Calculated properties

Calculations on GdPdBi [F-43m] with r²SCAN yield a net magnetic moment μ of 2.33 μB/atom. Calculations on the (110) surface of Cs2NaTiF6 [Fm-3m] (6.2 Å film) with HISS yield a net magnetic moment μ of 0.10 μB/atom.